DFT results

Crystal, Symmetry, System, Functional, Remark, Result
orthorhombic iodine trifluoride, #36, -, PET-MAD-S 1.6+D3(BJ) (machine-learned potential), doubtful: it relaxed to a cell whose proportions differ from the given one's by over 8%; without LO-TO splitting, highest-frequency Γ mode without LO–TO splitting 589 cm-1
monoclinic Sr₃VO₄, #13, -, WC, doubtful: the result may owe much to the strain of another method's geometry, theoretical E_gap 1.17 eV
monoclinic ScInAl₂N₄, #12, -, GW (G0W0 from r2SCAN), -, theoretical direct band gap 3.469 eV
tetragonal Mo₂Si, #140, +1.8% shear strain between [100] and [001], PBEsol, without LO-TO splitting, highest-frequency Γ mode without LO–TO splitting 483 cm-1
tetragonal ScLaYAg, #99, -, WC, -, theoretical E_gap 0.00 eV
trigonal Ga₄Al₂AsSb₅, #156, -, vdW-DF-cx, -, formation enthalpy -0.15 eV/atom
post-perovskite CaPtO₃, -, -, r2SCAN, -, formation enthalpy -1.82 eV/atom
hexagonal Ti₂P, #189, -, PET-OMat-S (machine-learned potential), -, average volume per atom 14.8 Å³/atom